DFT results

Calculations on rock-salt SiC with non-SCC DFTB (tight binding) yield an energy relative to the P63mc (form 1) phase of 896.7 meV atom⁻¹.